Computed values

r2SCAN gives a Ga atom (with a share of the trapped electrons; neighbours O at 1.84 and 2.07 Å; nearest metal In at 2.75 Å; 0.8 Å from the defect) at an O vacancy with one H 2.7 Å away (charge -1; as H on metal; the missing O was bonded to 1 In and 2 Ga; the metals nearest to the vacant site are Ga at 0.8 Å, In at 2.3 Å, Ga at 2.8 Å, Ga at 3.2 Å and Ga at 3.5 Å) in amorphous In-Ga-O with In:Ga = 1:2 (remark: such values missed their lab check; a learned potential made the glass; metals trap two of the electrons, and in HSE06 such forms are almost never as stable as charge +1; the sign means little, as η is near 1) a C_Q (e²qQ/h) of ⁷¹Ga of -43.7 MHz and a η (EFG) of 0.95.
HSE06 on r2SCAN geometries predicts that a Ga atom (bonded to 4 O; 4.00 Å from the defect) at interstitial H (charge -1; as a hydroxyl; nearest metals Ga at 2.4 Å, Zn at 2.5 Å, Zn at 2.5 Å, Zn at 2.7 Å and Zn at 2.7 Å) in amorphous Ga-Zn oxide (Ga:Zn = 1:2) (remark: such values missed their lab check; a learned potential made the glass; metals trap two of the electrons, and in HSE06 such forms are almost never as stable as charge +1; includes a lasting rearrangement of the glass) has a C_Q (e²qQ/h) of ⁷¹Ga of -21.7 MHz.
r2SCAN predicts that a Ga atom (bonded to 4 O at 1.88 to 1.93 Å) in amorphous In-Ga-O with In:Ga = 2:1 (quenched sample no. 8, free of defects) (remark: such values missed their lab check; a learned potential made the glass) has a C_Q (e²qQ/h) of ⁷¹Ga of -17.5 MHz and a η (EFG) of 0.74.
r2SCAN predicts that a Ga atom (bonded to 4 O at 1.82 to 1.89 Å) (the highest in coupling of 5 such) in amorphous In-Ga oxide (In:Ga = 1:5) (defect-free, quenched sample 6) (remark: such values missed their lab check; a learned potential made the glass) has a C_Q (e²qQ/h) of ⁷¹Ga of 11.5 MHz and a η (EFG) of 0.86.